DFT results

MACE-MPA-0+D3(BJ) (machine-learned potential) predicts that Hf2SnS4Se2 (P3m1) (at p = 1 GPa) has an average volume per atom of 22.1 Å³/atom.